Computed values

PaRb2CsS4 (space group C2/m) by r²SCAN+rVV10 -> energy separation between the two highest valence bands 0.16 eV
Na2Pb(BO3)2 (space group R-3) by r2SCAN -> energy separation between the two highest valence bands 0.02 eV
NaHgIF2 (space group P21/m) by r²SCAN+rVV10 -> energy separation between the two highest valence bands 0.08 eV
PtLi4GeO6 (space group C2) by r2SCAN -> energy separation between the two highest valence bands 0.21 eV
C10H12N2O3S (space group P-1) by r²SCAN+rVV10 -> energy separation between the two highest valence bands 0.01 eV
Hf2N2S (space group Immm) by r2SCAN -> energy separation between the two highest valence bands 0.40 eV
C4H9NO2 (space group C2/c) by r²SCAN+rVV10 -> energy separation between the two highest valence bands 0.06 eV
TlN2O6 (space group P1) by r2SCAN -> energy separation between the two highest valence bands 0.08 eV